Computed values

At the HSE06 + spin-orbit coupling level, hole transport in orthorhombic BiHSe2O6 (#36) shows a highest power factor over relaxation time (300 K) of 7.9 ×10¹⁰ W/(m K² s), a highest power factor over relaxation time (600 K) of 13 ×10¹⁰ W/(m K² s) and a highest power factor over relaxation time (900 K) of 15 ×10¹⁰ W/(m K² s).